First-principles data

Formula	Symmetry	Case	Theory	Computed band gap [eV]
Co4 Ni1 Pd2 Pt3	P4/mmm, no. 123	(110) surface, t_film = 7.5 Å	HSE06	0.00
Ga1 O5 Sr1 W1	C2/c, no. 15	-	rMS-RPBEl	0.00